First-principles data

amorphous Ga-Zn-O with Ga:Zn = 1:5, Zn atom (neighbours O at 1.91, 1.95 and 2.02 Å; H at 1.78 Å; nearest metal Zn at 2.95 Å; 1.78 Å from the defect) at an O vacancy holding two H (charge 0; as two H on metals; the missing O was bonded to 4 Zn; nearest metals Zn at 1.6 Å, Zn at 2.1 Å, Zn at 2.1 Å, Zn at 2.7 Å and Zn at 3.5 Å); HSE06 on r2SCAN geometries (remark: such values missed their lab check; a learned potential made the glass; includes a lasting rearrangement of the glass); quadrupole coupling C_Q of ⁶⁷Zn: -18.7 MHz; field-gradient asymmetry η: 0.55
amorphous In-Zn-O with In:Zn = 1:2, Zn atom (bonded to 4 O; 2.42 Å from the defect) at interstitial H (charge -1; as H on metal; nearest metals Zn at 1.6 Å, In at 2.2 Å, Zn at 2.4 Å, In at 3.1 Å and Zn at 3.1 Å); LAK on r2SCAN geometries (remark: such values missed their lab check; a learned potential made the glass; usually not the lowest form at this charge); quadrupole coupling C_Q of ⁶⁷Zn: -18.2 MHz